Compound & Case & Theory & Remark & Result \\
\hline
vacant O site near the boundary between non-crystalline Al$_{2}$O$_{3}$ and non-crystalline InGaZn$_{4}$O$_{7}$ & 1.4 Å into the amorphous InGaZn4O7 from interface 2, at a site bonded to 2 In + 2 Zn & HISS & one site in one model; a metastable level in HSE06; the glass itself may hold the carrier; not converged with the cell's size; a lower structure may be missing; the same calculation in HSE06 missed its lab check & +2/+1 CTL referenced to the VBM of amorphous InGaZn$_{4}$O$_{7}$ 3.34 eV \\
vacant O site near the boundary between non-crystalline HfO$_{2}$ and non-crystalline InGaZn$_{4}$O$_{7}$ & 4.0 Å into the amorphous InGaZn4O7 from interface 1, at a site bonded to 1 In + 3 Zn & r2SCAN & one site in one model; a metastable level in HSE06; the glass itself may hold the carrier; not converged with the cell's size; the same calculation in HSE06 missed its lab check & +1/0 CTL referenced to the VBM of amorphous InGaZn$_{4}$O$_{7}$ 1.16 eV \\